First-principles data

| compound | system | theory | remark | result |
|---|---|---|---|---|
| amorphous In-Ga-Zn oxide (In:Ga:Zn = 1:3:2) | Ga atom (neighbours O at 1.81, 1.83 and 1.88 Å; H at 1.56 Å; nearest metal Ga at 3.02 Å; 1.56 Å from the defect) at an O vacancy holding one H (charge +1; as H on metal; the missing O was bonded to 2 Ga and 1 Zn; nearest metals Ga at 1.7 Å, Zn at 1.9 Å, Ga at 2.1 Å, Ga at 2.9 Å and In at 3.5 Å) | LAK ΔSCF on r²SCAN geometries | not checked against measurements; a learned potential made the glass; without the cell's charged background, about 0.2 eV higher per unit of positive charge | Ga 2p core-level shift (CLS) from the mean Ga binding energy in the pristine film -0.01 eV |
| aqueous-phase [Ni(C10H8N2)(H2O)4]2+ | octahedral, triplet, ligand bound by 2 ring N; ligand, in any protonation state: 2,2′-bipyridine | ωB97M-V/SMD//B3LYP-D4 with 12 explicit outer waters | - | net intrinsic atomic orbital charge of the outer-sphere water molecules 0.37 e |
| *SiH2F → *SiHF + *H on TaSi2(10-12) (Si-terminated) | - | rev-vdW-DF2 | this method missed its lab check; the surface itself rearranges | E_TS − E_IS, with the adsorbed reactant as initial state 0.19 eV |
| gas-phase dissociative electron attachment e⁻ + Ta(OMe)2 → Ta(OMe)⁻ + OCH3 | - | CCSD(T)//ωB97X-D3(BJ) | not checked against measurements; a ground state's spin is unsure | minimum energy thermochemically required for the reaction at 0 K 5.15 eV |